First-principles data

crystal, symmetry, case, functional, volume [Å³ per atom]
CdSbAlS4, I-4, at 3 gigapascals, DFT-PBEsol, 22.5